First-principles data

* Mg2ZnS3 in Cc: r2SCAN+rVV10 electrons' distance to the next band at their edge 1.18 eV, holes' least distance to the next band, among the states near their edge 0.00 eV, hole mass in the lightest direction 0.99 mₑ, hole mass in the heaviest direction 1.57 mₑ, distance from the holes' edge to the other spin's 0.00 eV, holes' distance to the next band at their edge 0.01 eV
* tetragonal MoNb₂O₆ in #136: r2SCAN+rVV10 electrons' distance to the next band at their edge 0.97 eV, holes' least distance to the next band, among the states near their edge 0.53 eV, hole mass in the lightest direction 0.93 mₑ, hole mass in the heaviest direction 4.13 mₑ, distance from the holes' edge to the other spin's 0.00 eV, holes' distance to the next band at their edge 0.64 eV
* La2CoGaO6 in R-3: r2SCAN+rVV10 electrons' distance to the next band at their edge 1.39 eV, holes' least distance to the next band, among the states near their edge 0.07 eV, hole mass in the lightest direction 3.75 mₑ, hole mass in the heaviest direction 5.06 mₑ, distance from the holes' edge to the other spin's 0.00 eV, holes' distance to the next band at their edge 0.19 eV
* orthorhombic CrPrCaO₄ in #36: r2SCAN+rVV10 electrons' distance to the next band at their edge 0.31 eV, holes' least distance to the next band, among the states near their edge 0.33 eV, hole mass in the lightest direction 1.99 mₑ, distance from the holes' edge to the other spin's 0.00 eV, holes' distance to the next band at their edge 0.45 eV
* orthorhombic BiCd₂O₆As in #36: r2SCAN+rVV10 electrons' distance to the next band at their edge 1.73 eV, holes' least distance to the next band, among the states near their edge 0.27 eV, hole mass in the lightest direction 4.65 mₑ, distance from the holes' edge to the other spin's 0.00 eV, holes' distance to the next band at their edge 0.29 eV
* trigonal Li₂SiF₆ in #150: r2SCAN+rVV10 electrons' distance to the next band at their edge 2.45 eV, holes' least distance to the next band, among the states near their edge 0.00 eV, hole mass in the lightest direction 17.23 mₑ, hole mass in the heaviest direction 18.9 mₑ, distance from the holes' edge to the other spin's 0.00 eV, holes' distance to the next band at their edge 0.04 eV
* CdGeO₃ ilmenite: r²SCAN electrons' distance to the next band at their edge 4.30 eV, holes' least distance to the next band, among the states near their edge 0.00 eV, hole mass in the lightest direction 2.33 mₑ, hole mass in the heaviest direction 3.56 mₑ, distance from the holes' edge to the other spin's 0.00 eV, holes' distance to the next band at their edge 0.36 eV
* rhombohedral ScAlB₂O₆ in #148: r2SCAN+rVV10 electrons' distance to the next band at their edge 0.26 eV, holes' least distance to the next band, among the states near their edge 0.00 eV, hole mass in the lightest direction 1.84 mₑ, hole mass in the heaviest direction 2.62 mₑ, distance from the holes' edge to the other spin's 0.00 eV, holes' distance to the next band at their edge 0.00 eV
* orthorhombic SrSbO₂Cl in #63: r2SCAN+rVV10 electrons' distance to the next band at their edge 1.11 eV, holes' least distance to the next band, among the states near their edge 1.03 eV, hole mass in the lightest direction 1.07 mₑ, distance from the holes' edge to the other spin's 0.00 eV, holes' distance to the next band at their edge 1.27 eV
* trigonal V₂ScRb₃O₈ in #164: r2SCAN+rVV10 electrons' distance to the next band at their edge 0.00 eV, holes' least distance to the next band, among the states near their edge 0.00 eV, hole mass in the lightest direction 3.13 mₑ, hole mass in the heaviest direction 3.38 mₑ, distance from the holes' edge to the other spin's 0.00 eV, holes' distance to the next band at their edge 0.26 eV
* Be2GeSiN4 in I-4: r2SCAN+rVV10 electrons' distance to the next band at their edge 0.00 eV, holes' least distance to the next band, among the states near their edge 0.00 eV, hole mass in the lightest direction 0.86 mₑ, hole mass in the heaviest direction 1.08 mₑ, distance from the holes' edge to the other spin's 0.00 eV, holes' distance to the next band at their edge 0.00 eV
* tetragonal MgAg₂SiS₄ in #121: r²SCAN electrons' distance to the next band at their edge 1.38 eV, holes' least distance to the next band, among the states near their edge 0.00 eV, hole mass in the lightest direction 0.97 mₑ, hole mass in the heaviest direction 29.58 mₑ, distance from the holes' edge to the other spin's 0.00 eV, holes' distance to the next band at their edge 0.52 eV